First-principles data

In3Au8 (C2/m), Ag substitutional on In (next to 11 Au and 1 In), 1 in 9 by PBEsol => ΔE_sub 0.22 eV
delafossite AgInO2 (R-3m), W substituting for Ag, 1 in 7 by AM05 (remark: doubtful: it includes the strain energy of another functional's geometry) => ΔE_sub 2.52 eV